Within PET-OMat-S+D3(BJ) (machine-learned potential), diphosphorus trisulfide (P$_{2}$S$_{3}$) (P2$_{1}$/c) (remark: without LO-TO splitting) is found to have an ω$_{max}$(Γ) of 501 cm-1.
Mo2RhAl (Pmmm) was studied in r²SCAN, where its volume per atom equals 14.7 Å³/atom.
Within optB88-vdW, RuTi$_{2}$ (I4/mmm) (remark: doubtful: it includes the strain energy of another functional's geometry) is found to have a formation energy from the elements of -0.54 eV per atom.
ZrIr2SSe5 (Cm) (at 4.5 GPa) was studied in rVV10, where its theoretical bandgap equals 0.00 eV.